1. NbNi2 (P6_3/mmc, no. 194): BEEF-vdW N(E) within ~0.4 eV of EF 1.375 states/eV per atom
2. YSi3 (I4/mmm, no. 139): DFT-PBEsol N(E) within ~0.4 eV of EF 0.374 states/eV per atom, VRH shear modulus G 56.38 GPa, Hill-averaged Young's modulus 141.9 GPa, stiffness matrix element C11 164.1 GPa, stiffness matrix element C12 61.13 GPa, stiffness matrix element C13 62.61 GPa
3. HfZr5C6 (C2/m, no. 12), +2.25% biaxial strain in the (100) plane, other dimensions held: DFT-r2SCAN N(E) within ~0.4 eV of EF 0.142 states/eV per atom, energy relative to the unstrained structure 22.54 meV/atom, mean in-plane normal stress in the tension-positive convention 11.88 GPa
4. HfTa2Mn3 (I4/mmm, no. 139), I4/mmm order with 56% unlike pairs: DFT-r2SCAN (remark: doubtful: the cells may be in different spin or electronic states, so their differences needn't come from the stated change) N(E) within ~0.4 eV of EF 0.593 states/eV per atom
5. Mg12Zn2In3Ga (P-6, no. 174), +2% biaxial strain in the (10-10) plane: AM05 N(E) within ~0.4 eV of EF 0.400 states/eV per atom
6. Al3B3N4As2 (Amm2): optB88-vdW N(E) within ~0.4 eV of EF 0.134 states/eV per atom
7. Ag8In3Bi (R3m, no. 160): DFT-PBEsol (remark: doubtful: the k-mesh, or the interpolation on it, may be too coarse) N(E) within ~0.4 eV of EF 0.286 states/eV per atom
8. anticotunnite Mg2Ge, +0.8% biaxial strain in the (001) plane: DFT (LDA) N(E) within ~0.4 eV of EF 0.203 states/eV per atom, energy relative to the unstrained structure 0.871 meV/atom, mean in-plane normal stress in the tension-positive convention 0.924 GPa
9. Sr2Cu2BiSb (P-4m2, no. 115): HISS+SOC N(E) within ~0.4 eV of EF 0.037 states/eV per atom
10. ZrSn3S7Te (P3m1, no. 156), -0.8% uniaxial strain along [1-100]: r2SCAN+rVV10 N(E) within ~0.4 eV of EF 0.164 states/eV per atom, energy relative to the unstrained structure 0.539 meV/atom, σ_uniaxial (tensile > 0) -0.838 GPa
11. Nb3TaO8 (Pmmm, no. 47): DFT-PBEsol N(E) within ~0.4 eV of EF 0.452 states/eV per atom
12. WMnFeGa (P4_222, no. 93), at 10 GPa: DFT (LDA) N(E) within ~0.4 eV of EF 0.604 states/eV per atom
13. Cr2P (Fm-3m, no. 225): DFT (LDA) N(E) within ~0.4 eV of EF 1.515 states/eV per atom, degree of spin polarisation around EF 19.93 %, highest spin moment of any atom 1.229 Bohr magnetons
14. RhCoRu2Ni2 (Cm, no. 8): DFT-r2SCAN N(E) within ~0.4 eV of EF 1.165 states/eV per atom, degree of spin polarisation around EF -10.41 %, highest spin moment of any atom 2.032 Bohr magnetons
15. CrRu2ZnHg (Pmmn, no. 59): DFT-r2SCAN N(E) within ~0.4 eV of EF 0.788 states/eV per atom
16. SrPtAl2 (P2_1/m, no. 11): r2SCAN+rVV10 N(E) within ~0.4 eV of EF 0.439 states/eV per atom